DFT results

Within optB88-vdW//rev-vdW-DF2, the splitting of surface-bound BOC(CH3)(CHC(CH3)(O)) into surface-bound acac and one B adatom on the (111) face of Pt (acac: acetylacetonate) (remark: not checked against measurements) is found to have a ΔE_rxn (species adsorbed separately) of 1.44 eV.
the reaction Ru(chd)(CO)3* → Ru(chd)(CO)2* + CO* on Al/Ru-terminated RuAl(110) (chd: 1,3-cyclohexadiene) was studied in r2SCAN+rVV10//rev-vdW-DF2 (remark: this method puts whole depositions too far uphill; the slab's lower magnetic state isn't used), where its ΔE_rxn (species adsorbed separately) equals -0.52 eV.
The reaction B-C + CH3OH → B-OCH3 + H-C of one molecule with one B-C bond in amorphous SiBCN with 8% H (modelled as Si28B24N54C8H10) (at one 1.53 Å bond picked for a low transition state, with the attacked B bonded to 2 N and 1 C, and the leaving C to 2 B and 2 Si at angles of 86°, 113° and 129° to the bond) was studied in r2SCAN+rVV10 (remark: this method missed its lab check on reaction energies; the glass is a bond-switching model; this glass's gap and easiest reactions may be those of defects), where its ΔE_r with respect to the isolated gas molecule and the empty glass host (exothermic if < 0) equals -0.44 eV.
Within RPBE//rev-vdW-DF2, the decomposition of SiHF* into SiF* and H* over Ni/Si-terminated NiSi(010) (lattice constants ordered b < a < c) (remark: not checked against measurements) is found to have a ΔE_rxn (species adsorbed separately) of -0.31 eV.
Within rev-vdW-DF2, the reaction Nb(CH3)* → Nb* + CH3* on Si-terminated NbSi2(10-12) precovered with 9.8 Si per nm² (1.53 nm² cell) (remark: this method puts whole depositions too far uphill; the surface itself rearranges) is found to have a ΔE_rxn (species adsorbed separately) of -0.88 eV.
Within rev-vdW-DF2, the reaction Rh(cod)(Cp)* + O* → Rh(Cp)* + cyclo[CH(O)CH2CH2CHCHCH2CH2CH]* on Rh(100) (cod: 1,5-cyclooctadiene) (remark: this method puts whole depositions too far uphill) is found to have a ΔE_rxn (species adsorbed separately) of -1.38 eV.
the reaction SiH4* → SiH3* + H* on Si-terminated MnP-type RhSi(011) (axes b < a < c) precovered with 4.4 CH2CHCH2 per nm² (1.58 nm² cell) was studied in r2SCAN+rVV10//rev-vdW-DF2 (remark: not checked against measurements), where its ΔE_rxn (species adsorbed separately) equals -1.22 eV.
the reaction Hf(NH3)Cl* → Hf(NH2)Cl* + H* on Hf/N-terminated HfN(100) was studied in RPBE//rev-vdW-DF2 (remark: this method puts whole depositions too far uphill), where its ΔE_rxn (species adsorbed separately) equals -1.61 eV.
the reaction TiCpCl3* + SiH3* → TiCpCl2* + SiH3Cl* on Si-terminated C49-TiSi2(021) (axes a < c < b) was studied in rev-vdW-DF2 (remark: this method puts whole depositions too far uphill; an adsorbed state has a lower form, perhaps behind a barrier; the surface itself rearranges), where its ΔE_rxn (species adsorbed separately) equals -0.65 eV.
the reaction acac* + HCOOH* → Hacac* + HCOO* on Ir(100) (Hacac: acetylacetone (enol), acac: acetylacetonate) was studied in optB88-vdW//rev-vdW-DF2 (remark: not checked against measurements), where its ΔE_rxn (species adsorbed separately) equals -0.68 eV.
Within optB88-vdW//rev-vdW-DF2, the fragmentation of adsorbed SiH3SiH2SiH2 into SiH3SiH2 and SiH2 adspecies on Si-terminated Mo5Si3(110) (remark: not checked against measurements; a bond is so stretched that an adsorbate may be little more than its pieces) is found to have a ΔE_rxn (species adsorbed separately) of -0.53 eV.
Within RPBE//r2SCAN+rVV10, the etch step *RuO2 + *O → RuO3(g) (the Ru is an adatom, and takes O from the terrace) on Ru(10-10) with 1.1 O/nm² on the terrace (0.92 nm² cell) (remark: not checked against measurements; its electronic state is in doubt; r2SCAN+rVV10's magnetism here may be an artefact) is found to have a reaction energy with the separated products as the final state of 5.40 eV, an energy change of the surface reaction up to the adsorbed products, without desorption of 0.57 eV and a ΔE_des of the gaseous product of 4.84 eV.
Within rev-vdW-DF2//r2SCAN+rVV10, the reaction N-GaEt2* + NH3 + NH3 → N-GaEt(NH2)* + C2H6 + NH3 (co-reactant's ligand exchange; following N-H* + GaEt3 → N-GaEt2* + C2H6; the grafted Ga is bonded to one N and one NH2 of the surface) on β-Si3N4(0001) with 6.0 NH2 and 6.0 NH per nm² (1.50 nm² cell) (remark: not checked against measurements; other bonds change too) is found to have a reaction energy from separated reactants to separated products of -0.52 eV and a desorption energy of both gaseous products of 0.39 eV.
Within RPBE//rev-vdW-DF2, AlH(CH3)Cl* → AlH(CH3)* + Cl* on Al/Cu-terminated θ-CuAl2(101) (remark: this method puts whole depositions too far uphill) is found to have a ΔE_rxn (species adsorbed separately) of -0.01 eV.
Within rev-vdW-DF2, the surface reaction cyclo[CH2CH2CH2CH2CH2]* -> cyclo[CH2CH2CH2CH2CH]* + H* on the (110) face of D0₂₃ ZrAl3, Al-terminated (remark: not checked against measurements) is found to have a ΔE_rxn (species adsorbed separately) of 0.19 eV.
Within rev-vdW-DF2, SiH3Cl* → SiH2Cl* + H* on the Si-terminated CoSi2(111) surface with 6.3 CH2CHCH2/nm² preadsorbed (1.12 nm² cell) (remark: not checked against measurements; the surface itself rearranges; the layer rearranges into a higher form than its reference, and a lower one may exist; the search may have missed a lower arrangement of the layer) is found to have a ΔE_rxn (species adsorbed separately) of 0.55 eV.
The reaction Ga(CH3)3(g) → Ga(CH3)2* + CH3* (dissociative adsorption) at two neighbouring atoms of a step's edge (bare Si and bare Si) on H-covered Si(001)-(2×1) with unrebonded SB step edges, apart from the reacting sites (4.73 nm² cell) was studied in RPBE//r2SCAN+rVV10 (remark: not checked against measurements), where its energy of reaction, from isolated reactants to product equals -1.76 eV.
Within RPBE//r2SCAN+rVV10, the etch step *TiF + *O + HF(g) + H2O(g) → *TiF-F + *O-H + H2O(g), where F is shared with Ti (HF splitting its H-F bond over TiF and O, with H2O as the proton's relay) on anatase TiO2(101), fluorinated, with 5.2 terminal F and 5.2 bridging F nm⁻² (at a site with one Ti that starts bonded to O at 1.86, O at 1.93, O at 1.93, O at 1.96, O at 2.00 and F at 1.98 Å, 1.16 nm² cell) (remark: not checked against measurements; the product is barely a minimum) is found to have an energy of the adsorbed products relative to the separated reactants of 1.03 eV and a desorption energy E_des of the volatile product of 0.26 eV.
Within r2SCAN+rVV10, the reaction PH3(g) + CH3* → PH2* + CH4(g) (exchange with a surface group; the molecule's H atom bonds to the surface group's C atom, and the rest of the molecule stays on the surface) at a surface Ga atom at the trench's edge on β2(2×4) reconstruction of otherwise bare GaAs(001) (a neighbouring As bears H, 2.55 nm² cell) (remark: not checked against measurements) is found to have a reaction energy from separated reactants to separated products of -0.23 eV, a reaction energy ΔE, separated reactants → separated products, at the most favorable site found of -0.74 eV, a reaction energy ΔE, separated reactants → adsorbed products (before desorption) of -0.45 eV and an energy of desorption of the gaseous product of 0.22 eV.
Within rev-vdW-DF2//r2SCAN+rVV10, the reaction O-H* + O-Ta(NMe2)4* → (O)2Ta(NMe2)3* + HNMe2 (later ligand exchange; following O-H* + Ta(NMe2)5 → O-Ta(NMe2)4* + HNMe2; the grafted Ta is bonded to two O of the surface) on (001) surface of monoclinic ZrO2, hydroxylated with 7.5 bridging OH per nm² (1.07 nm² cell) (remark: not checked against measurements; other bonds change too) is found to have an energy of reaction including desorption of the gaseous product of -0.02 eV and a volatile by-product desorption energy of 0.53 eV.
The reaction Hf-O + NH3 → Hf-NH2 + H-O of one molecule with one Hf-O bond in vitreous HfAl2O5 (at one 1.95 Å bond picked for a low transition state, with the attacked Hf bonded to 6 O, and the leaving O to 1 Al and 1 Hf at an angle of 161° to the bond) was studied in rev-vdW-DF2 on r2SCAN+rVV10 geometries (remark: the same calculation in r2SCAN+rVV10 missed its lab check on reaction energies; a learned potential made the glass; other bonds change too; the search is unsure in glasses with a metal; the attacked bond doesn't fully break; includes a lasting rearrangement of the glass), where its ΔE_r with respect to the isolated gas molecule and the empty glass host (exothermic if < 0) equals 0.43 eV.
The etch step (*Ge)2(*SiH)Ge• + ClF3(g) → (*Ge)2(*SiH)GeF + ClF2(g) (the dangling bond taking F from ClF3) on H-covered Si0.5Ge0.5(100) surface (2×1, 1 H on each dimer atom) (1.22 nm² cell) was studied in HSE06-D3(BJ)//r2SCAN+rVV10 (remark: not checked against measurements; one random arrangement of the alloy; other bonds change too), where its energy of the adsorbed products relative to the separated reactants equals -5.22 eV.
the rearrangement cyclo[C(CH3)(NCH3)N(CH3)SiH]* → SiHN(C(CH3)(NCH3))(CH3)* on Ni (111) was studied in optB88-vdW//rev-vdW-DF2 (remark: not checked against measurements), where its ΔE_rxn (species adsorbed separately) equals -0.90 eV.
the reaction Ta(N(CH3)2)4(NH)* + H* → Ta(N(CH3)2)3(NH)* + HN(CH3)2* on N-terminated ε-TaN(10-11) was studied in r2SCAN+rVV10//rev-vdW-DF2 (remark: this method puts whole depositions too far uphill), where its ΔE_rxn (species adsorbed separately) equals -1.19 eV.